Within r²SCAN, a C_O-V_O pair in α-Al2O3 in R-3c, rhombohedral (in its lowest form at each charge) (remark: not checked against measurements) is found to have a minimum principal component of the elastic dipole tensor for q = 0 (positive = expansive) of 2.1 eV, a middle principal value of the elastic dipole tensor Pij at q = 0 (positive = expands the crystal) of 17.8 eV and a highest principal component of the elastic dipole tensor, P_max (charge state 0, positive for expansion of the host) of 18.7 eV.